First-principles data

InP (space group F-43m) doped with 6.1×10²⁰ cm⁻³ Ti occupying 3.12% of the In sublattice, periodic array of neutral dopants, at the undoped r2SCAN+rVV10 lattice, site symmetry -42m, no spin-orbit coupling
functional: r2SCAN meta-GGA
remark: not checked against measurements; another form is close in energy, and other methods may prefer it
calculated Ti d in-gap level position (majority spin, mean) relative to the valence band maximum: 0.77 eV
calculated bottom of the Ti d level in the majority-spin channel within the bandgap, relative to the valence band maximum: 0.74 eV
calculated majority-spin Ti d gap-level top, E − E_VBM: 0.83 eV
occupation of the majority-spin Ti d level in the band gap: 100 %
Ti weight of the majority-spin Ti d level in the band gap: 77 %